{"compound": "ordered Mg0.5Zn0.5F2", "space_group": "Cmmm", "system": "neutral Mg-site vacancy, 24-atom supercell at -2% (001) epitaxial strain, {001} in tetragonal indexing", "method": "TPSS", "computed widest gap near the Fermi level [eV]": 5.339, "computed gap between filled and empty levels [eV]": 0.000}
{"compound": "ordered Ga0.25Sc0.75N", "space_group": "Pmm2", "method": "DFT-PBEsol", "computed widest gap near the Fermi level [eV]": 1.033, "computed gap between filled and empty levels [eV]": 1.033}